| crystal | space group | system | theory | strain normal to the (0001) plane [%] |
|---|---|---|---|---|
| TiNbV2N4 | P3m1 | biaxial ε_∥ = -4.5%, (0001) plane | DFT (PBEsol) | 9.200 |